Task: estimate the transition-state theory on r2SCAN+rVV10 result for the reaction SiH4(g) → SiH3* + H* (dissociative adsorption) at two neighbouring top atoms (bare Si and bare Si) on Si(111) with H termination away from the reaction site (cell cross-section 1.15 nm² parallel to the surface) (remark: this method missed its lab check on barriers).
Answer: log₁₀ of the rate of crossing the barrier from the gas, per free site, in s⁻¹, at p = 1 Torr and T = 400 °C 3.0, log₁₀ of the rate of crossing the barrier from the gas, per free site, in s⁻¹, at p = 1 Torr and T = 600 °C 3.1, log₁₀ of the rate of crossing the barrier from the gas, per free site, in s⁻¹, at p = 1 Torr and T = 800 °C 3.2, log₁₀ of the rate of crossing the barrier from the gas, per free site, in s⁻¹, at p = 1 Torr and T = 1000 °C 3.4 and log10(k/s⁻¹) from the adsorbed state at 400 °C 10.1

Task: estimate the transition-state theory on ωB97M-V//r2SCAN+rVV10 result for the ligand transfer F* + BBr3 → Br* + BFBr2, which hands Br to a top Si atom (originally bonded to 3 O and 1 F) on α-cristobalite SiO2(101) with 4.9 F per nm² (1.63 nm² cell) (remark: r2SCAN+rVV10 missed its lab check on barriers).
Answer: log10 of the rate per vacant site in s⁻¹ for barrier crossing from the gas phase, 1 Torr and 150 °C -12.4, log10 of the rate per vacant site in s⁻¹ for barrier crossing from the gas phase, 1 Torr and 250 °C -10.0, log10 of the rate per vacant site in s⁻¹ for barrier crossing from the gas phase, 1 Torr and 350 °C -8.3, log10(k/s⁻¹) from the adsorbed state at 150 °C -4.9, log10(k/s⁻¹) from the adsorbed state at 250 °C -1.7 and log10(k/s⁻¹) from the adsorbed state at 350 °C 0.5